Simulation summary

At the GGA-PBEsol level, CuPb3Se2Te2 (Pm, No. 6) shows a density of states within about 0.2 eV of the Fermi level of 0.555 states/eV per atom.
At the r²SCAN level, AlAsInSb (P3m1, No. 156) (-0.5% uniaxial strain along [11-20]) shows a computed band gap of 0.00 eV.
According to HSE, rock salt strontium sulfide (Fm-3m, No. 225) has a computed band gap of 3.50 eV. In the lab, it shows a band gap of 4.3 eV (rock salt, indirect).
At the LDA level, AlN3ScY (P3m1, No. 156) (remark: doubtful: the gap is so narrow that the bands may be inverted) shows a mean electron effective mass of 0.27 electron masses.
According to GGA-PBE, CoNiSi2Ta (I-4m2, No. 119) has a density of states within about 0.2 eV of the Fermi level of 0.667 states/eV per atom.
According to PBE+U, CsFeLi2O3 (Pmmn, No. 59) has a formation energy of -1.72 eV per atom.
At the PBE+D3(BJ) level, GaInSSe (P-6m2, No. 187) shows a volume of 25.3 Å³ per atom.
At the SevenNet-l3i5 (machine-learned potential) level, Sn5S4Se (C2/m) shows a formation energy of -0.41 eV per atom.
At the MACE-MPA-0 (machine-learned potential) level, AlB2N4Sc (P1, No. 1) (P1 order with 56% unlike pairs) (remark: doubtful: the cells may differ in a second way, such as a distortion that only some of them made, so their differences needn't come from the stated change) shows an energy relative to the Pm order of -323.6 meV/atom.
According to r²SCAN+rVV10, ordered Sn0.625Ge0.375O (Cm, No. 8) (at 1.5 GPa) has a hole mass (harmonic mean over directions) of 1.129 m_e.
According to GGA-PBE, CoH2Zr (Cmmm, No. 65) has a density of states within about 0.2 eV of the Fermi level of 0.487 states/eV per atom.
According to GGA-PBE, Cu6InSn (P4/mmm) has a formation energy of 0.03 eV per atom.